Simulation summary

According to r2SCAN+rVV10, SiH(NMe2)3 adsorbed on fluorinated rutile SnO2(110), with 4.7 terminal F and 4.7 bridging F per nm² (intact molecule, surface coverage 0.78 nm^-2) (remark: the gap nearly closes, so it's sensitive to the cell and method; at best metastable, as a reacted form is lower in r2SCAN+rVV10) has a shortest nonbonded H···F distance between adsorbate H and surface F of 2.15 Å, a largest Δr(Si–N) upon adsorption of 0.059 Å, a largest Δr(Si–H) upon adsorption of -0.022 Å and a largest Δr(C–N) upon adsorption of 0.011 Å.